Simulation summary

* rhombohedral Hg2AsBr (space group R-3m): GGA-PBE average volume per atom 26.6 Å³/atom
* rhombohedral GaAsP2Te6 (space group R3): r²SCAN+rVV10 (remark: without LO-TO splitting) highest phonon wavenumber at q = 0 (without LO–TO splitting) 409 cm⁻¹